Simulation summary

CrMoN2 (space group P-3m1), P-3m1-type order, 25% pairs of dissimilar atoms; MACE-MPA-0 (machine-learned potential) (remark: doubtful: the cells may differ in a second way, such as a distortion that only some of them made, so their differences needn't come from the stated change); energy per atom referenced to the Cm atomic arrangement: -36.30 meV per atom
Sc3Al2InN6 (space group P-1), P-1-type order, 36% pairs of dissimilar atoms; r²SCAN; energy per atom referenced to the Cm atomic arrangement: -6.825 meV per atom
Sc2GeSiO7 (space group C2/m), C2/m-type order, 0% pairs of dissimilar atoms; LDA (remark: doubtful: it includes the strain energy of another functional's geometry); energy per atom referenced to the Cm atomic arrangement: 3.162 meV per atom
ordered Ta0.25Nb0.75P (space group P1), P1-type order, 50% pairs of dissimilar atoms; PBE; energy per atom referenced to the Cm atomic arrangement: 0.039 meV per atom
Ga3P2As (space group Cc); GFN1-xTB (tight binding); energy per atom referenced to the Cm atomic arrangement: -2.053 meV per atom
CdZn3O4 (space group Cm), P1 order with 46% unlike pairs; MACE-MPA-0+D3(BJ) (machine-learned potential); energy per atom referenced to the Cm atomic arrangement: -7.929 meV per atom
ordered Al0.25Ga0.75As0.5Sb0.5 (space group P1), P1-type order, 42% pairs of dissimilar atoms; r²SCAN (remark: doubtful: it includes the strain energy of another functional's geometry); energy per atom referenced to the Cm atomic arrangement: -22.34 meV per atom
ordered Sc0.5Al0.5N (space group R-3m); LDA (remark: doubtful: it includes the strain energy of another functional's geometry); energy per atom referenced to the Cm atomic arrangement: -30.75 meV per atom
YInN2 (space group C2/m), R-3m ordered phase; PBE (remark: doubtful: it includes the strain energy of another functional's geometry); energy per atom referenced to the Cm atomic arrangement: -5.061 meV per atom
Sc2Nb2AuAg (space group P1), P1 ordered phase; optB86b-vdW (remark: doubtful: it includes the strain energy of another functional's geometry); energy per atom referenced to the Cm atomic arrangement: -0.038 meV per atom
SnGe2Te3 (space group P1), P1-type order, 56% pairs of dissimilar atoms; PBE; energy per atom referenced to the Cm atomic arrangement: -0.114 meV per atom
ordered In0.25Ga0.5Al0.25Sb (space group P1), P1-type order, 56% pairs of dissimilar atoms; MACE-MPA-0 (machine-learned potential); energy per atom referenced to the Cm atomic arrangement: 1.596 meV per atom
MgZnO2 (space group P3m1); PBEsol+D3(BJ); energy per atom referenced to the Cm atomic arrangement: 2.231 meV per atom
SnGeSb2Te5 (space group P1), P1-type order, 44% pairs of dissimilar atoms; PBEsol; energy per atom referenced to the Cm atomic arrangement: -0.527 meV per atom
CdTaVO6 (space group P-1), P-1 order with 67% unlike pairs; HSEsol (remark: doubtful: it includes the strain energy of another functional's geometry); energy per atom referenced to the Cm atomic arrangement: -10.53 meV per atom
ordered Al0.5Ga0.5As (space group Pmn2_1); revTPSS (remark: doubtful: it includes the strain energy of another functional's geometry); energy per atom referenced to the Cm atomic arrangement: -0.139 meV per atom